Calculated properties

r2SCAN run on AgZrSi2O7 (space group C2) finished: avg. on-site spring constant k of Ag = 128 N/m, avg. on-site spring constant k of Zr = 354 N/m, avg. on-site spring constant k of Si = 695 N/m, avg. on-site spring constant k of O = 301 N/m
r2SCAN run on Hf₃Pd₄Bi₂Sb₂ (space group I4̄2m) finished: avg. on-site spring constant k of Hf = 163 N/m, avg. on-site spring constant k of Pd = 151 N/m, avg. on-site spring constant k of Bi = 138 N/m, avg. on-site spring constant k of Sb = 155 N/m
r2SCAN run on Ca4P2O (space group I4/mmm) finished: avg. on-site spring constant k of Ca = 98 N/m, avg. on-site spring constant k of P = 82 N/m, avg. on-site spring constant k of O = 147 N/m
r2SCAN run on AgBi3S5 (space group C2/m) finished: avg. on-site spring constant k of Ag = 36 N/m, avg. on-site spring constant k of Bi = 93 N/m, avg. on-site spring constant k of S = 79 N/m
r2SCAN run on CuMg₂V₂O₈ (space group P2₁/c) finished: avg. on-site spring constant k of Cu = 199 N/m, avg. on-site spring constant k of Mg = 154 N/m, avg. on-site spring constant k of V = 761 N/m, avg. on-site spring constant k of O = 247 N/m
r2SCAN run on Ge₂SiO₆ (space group C2/c) finished: avg. on-site spring constant k of Ge = 632 N/m, avg. on-site spring constant k of Si = 740 N/m, avg. on-site spring constant k of O = 347 N/m
r2SCAN run on MgZn₂CrN₄ (space group Pmn2₁) finished: avg. on-site spring constant k of Mg = 155 N/m, avg. on-site spring constant k of Zn = 148 N/m, avg. on-site spring constant k of Cr = 679 N/m, avg. on-site spring constant k of N = 271 N/m
r2SCAN run on LiCdBO3 (space group P-1) finished: avg. on-site spring constant k of Li = 88 N/m, avg. on-site spring constant k of Cd = 150 N/m, avg. on-site spring constant k of B = 603 N/m, avg. on-site spring constant k of O = 309 N/m
r2SCAN run on Ca₂RuH₆ (space group Fm3̄m) finished: avg. on-site spring constant k of Ca = 90 N/m, avg. on-site spring constant k of Ru = 484 N/m, avg. on-site spring constant k of H = 82 N/m
r2SCAN+rVV10 run on matlockite-type lead fluoroiodide finished: avg. on-site spring constant k of Pb = 63 N/m, avg. on-site spring constant k of I = 43 N/m, avg. on-site spring constant k of F = 46 N/m
r2SCAN+U run on K₂MnO₄ (potassium manganate) (space group Pnma) finished: avg. on-site spring constant k of K = 37 N/m, avg. on-site spring constant k of Mn = 886 N/m, avg. on-site spring constant k of O = 236 N/m
r2SCAN run on CsC₄O₂N₂H₃S (space group C2/m) finished: avg. on-site spring constant k of Cs = 26 N/m, avg. on-site spring constant k of C = 796 N/m, avg. on-site spring constant k of O = 399 N/m, avg. on-site spring constant k of N = 793 N/m, avg. on-site spring constant k of H = 232 N/m, avg. on-site spring constant k of S = 198 N/m
r2SCAN run on kesterite Ag₂ZnSiSe₄ finished: avg. on-site spring constant k of Ag = 45 N/m, avg. on-site spring constant k of Zn = 93 N/m, avg. on-site spring constant k of Si = 228 N/m, avg. on-site spring constant k of Se = 136 N/m
r2SCAN run on Sr₄HfO₆ (space group R3̄c) finished: avg. on-site spring constant k of Sr = 122 N/m, avg. on-site spring constant k of Hf = 377 N/m, avg. on-site spring constant k of O = 135 N/m
r2SCAN+rVV10 run on 1T-cobalt ditelluride finished: avg. on-site spring constant k of Co = 147 N/m, avg. on-site spring constant k of Te = 115 N/m
r2SCAN run on Ba₂Cu₂GaF₁₂ (space group P1̄) finished: avg. on-site spring constant k of Ba = 74 N/m, avg. on-site spring constant k of Cu = 315 N/m, avg. on-site spring constant k of Ga = 348 N/m, avg. on-site spring constant k of F = 111 N/m
r2SCAN+U run on Cr₂F₇ (space group Imma) finished: avg. on-site spring constant k of Cr = 506 N/m, avg. on-site spring constant k of F = 164 N/m
r2SCAN run on NbCoSn (space group F-43m) finished: avg. on-site spring constant k of Nb = 211 N/m, avg. on-site spring constant k of Co = 202 N/m, avg. on-site spring constant k of Sn = 208 N/m
r2SCAN run on LiMnO₄ (lithium permanganate) (space group Cmcm) finished: avg. on-site spring constant k of Li = 37 N/m, avg. on-site spring constant k of Mn = 1128 N/m, avg. on-site spring constant k of O = 288 N/m
r2SCAN+rVV10 run on Cr₂SeS₃ (space group P3m1) finished: avg. on-site spring constant k of Cr = 261 N/m, avg. on-site spring constant k of Se = 146 N/m, avg. on-site spring constant k of S = 161 N/m
r2SCAN+rVV10 run on Ag₂CdSnTe₂Se₂ (space group Fmm2) finished: avg. on-site spring constant k of Ag = 53 N/m, avg. on-site spring constant k of Cd = 72 N/m, avg. on-site spring constant k of Sn = 158 N/m, avg. on-site spring constant k of Te = 109 N/m, avg. on-site spring constant k of Se = 109 N/m
r2SCAN run on B₃AsO₆ (space group C2) finished: avg. on-site spring constant k of B = 606 N/m, avg. on-site spring constant k of As = 348 N/m, avg. on-site spring constant k of O = 421 N/m
r2SCAN run on BaGaF₅ (space group P2₁2₁2₁) finished: avg. on-site spring constant k of Ba = 92 N/m, avg. on-site spring constant k of Ga = 383 N/m, avg. on-site spring constant k of F = 121 N/m
r2SCAN run on ZrFe₄P₂ (space group P4₂/mnm) finished: avg. on-site spring constant k of Zr = 124 N/m, avg. on-site spring constant k of Fe = 164 N/m, avg. on-site spring constant k of P = 197 N/m
r2SCAN+rVV10 run on Rb₂Nb₃Cl₉ (space group C2/m) finished: avg. on-site spring constant k of Rb = 32 N/m, avg. on-site spring constant k of Nb = 299 N/m, avg. on-site spring constant k of Cl = 93 N/m
r2SCAN+U run on Sr₂FeSbO₆ (space group P2₁/c) finished: avg. on-site spring constant k of Sr = 107 N/m, avg. on-site spring constant k of Fe = 230 N/m, avg. on-site spring constant k of Sb = 596 N/m, avg. on-site spring constant k of O = 184 N/m
r2SCAN run on Ti8AlC4 (space group I4/m) finished: avg. on-site spring constant k of Ti = 226 N/m, avg. on-site spring constant k of Al = 74 N/m, avg. on-site spring constant k of C = 256 N/m
r2SCAN run on D022 VNi₃ (space group I4/mmm) finished: avg. on-site spring constant k of V = 157 N/m, avg. on-site spring constant k of Ni = 160 N/m
r2SCAN run on Ba2ErRuO6 (space group Fm-3m) finished: avg. on-site spring constant k of Ba = 90 N/m, avg. on-site spring constant k of Er = 261 N/m, avg. on-site spring constant k of Ru = 555 N/m, avg. on-site spring constant k of O = 170 N/m
r2SCAN run on Li₂CeP₂ (space group P3̄m1) finished: avg. on-site spring constant k of Li = 43 N/m, avg. on-site spring constant k of Ce = 155 N/m, avg. on-site spring constant k of P = 100 N/m
r2SCAN+rVV10 run on Ag₂CdGeTe₄ (space group I4̄) finished: avg. on-site spring constant k of Ag = 52 N/m, avg. on-site spring constant k of Cd = 78 N/m, avg. on-site spring constant k of Ge = 152 N/m, avg. on-site spring constant k of Te = 110 N/m
r2SCAN+U run on Ca4CoO6 (space group R-3c) finished: avg. on-site spring constant k of Ca = 143 N/m, avg. on-site spring constant k of Co = 479 N/m, avg. on-site spring constant k of O = 162 N/m